Simulation summary

Q: What does PBEsol on r2SCAN+rVV10 geometries give for a short-circuited Pt(001)/PbTiO3(001)/Pt(001) capacitor with a tetragonal P4mm film (17 cation planes thick, ending in PbO, fcc Pt strained to fit the film, abrupt single-domain model, with La in place of all the outermost cations at its top interface) (remark: not checked against measurements)?
A: The energy difference between the polarities (polarized up minus down) is 0.72 J/m².